Computed values

Calculations on Cs2BaTa2O7 (I4/mmm) with DFT-r2SCAN yield a formation enthalpy of -2.95 eV atom⁻¹.
Calculations on Os8Al9 (I4/mmm) with DFT-r2SCAN yield a formation enthalpy of -0.47 eV atom⁻¹.
With DFT-r2SCAN, we obtain for EuGa2 (Imma) a formation enthalpy of -0.63 eV atom⁻¹.
With DFT-PBE, we obtain for CeTaO4 (Cmc2_1) a formation enthalpy of -3.14 eV atom⁻¹.